ordered W1.5Mo1.5Al(10-10) (R32, #155), 6.0 Å slab; DFT (PBEsol); surface energy: 3.25 J/m2
BaCuAs(110) (I41md, #109), 7.8 Å slab; HSE06 hybrid DFT; surface energy: 0.58 J/m2
HgInPSe(11-20) (R3m, #160), 6.3 Å slab; BEEF-vdW (remark: doubtful: it includes the strain energy of another functional's geometry); surface energy: 0.41 J/m2
Sc5Se4S (I4/m), (110) surface, 12.0 Å film; WC (remark: doubtful: it includes the strain energy of another functional's geometry); surface energy: 0.80 J/m2
AgAl6 (R-3m), (11-20) surface, 5.7 Å film; DFT (PBEsol); surface energy: 1.08 J/m2
Ta8Sn (I4/mmm), (100) surface, 14.7 Å film; r2SCAN meta-GGA; surface energy: 3.10 J/m2
Sr2Rh (Fm-3m), (111) surface, 8.3 Å film; HSE06 hybrid DFT (remark: doubtful: it includes the strain energy of another functional's geometry); surface energy: 0.40 J/m2
Hf2MnIr (P4/mmm), (110) surface, 6.7 Å film; r2SCAN meta-GGA; surface energy: 1.93 J/m2
Sr4Te3(10-11) (R-3m, #166), 11.9 Å slab; N12-SX (remark: doubtful: it includes the strain energy of another functional's geometry); surface energy: 0.75 J/m2
Pd8AuIn2(110) (C2/m, #12), 7.7 Å slab; HISS (remark: doubtful: it includes the strain energy of another functional's geometry); surface energy: 1.44 J/m2
ScTi4Ir5(110) (P4/mmm, #123), 8.3 Å slab; optPBE-vdW (remark: doubtful: it includes the strain energy of another functional's geometry); surface energy: 2.11 J/m2
Cs2AuMnBr6(100) (I4/mmm, #139), 11.6 Å slab; HISS (remark: doubtful: it includes the strain energy of another functional's geometry); surface energy: 0.09 J/m2